DFT results

r2SCAN+rVV10 run on cubic ZrNiCuAl (#216) finished: calculated band gap = 0.0 eV